First-principles data

| compound | symmetry | theory | remark | result |
|---|---|---|---|---|
| ScBiFe2O6 | R3, no. 146 | PBE | not the ground state | formation energy from the elements -1.71 eV atom⁻¹ |
| Ti4CoIr3Sb4 | P-43m, no. 215 | PBEsol | doubtful | average electronic part of the relative permittivity 18.59; directionally averaged long-wavelength refractive index 4.312 |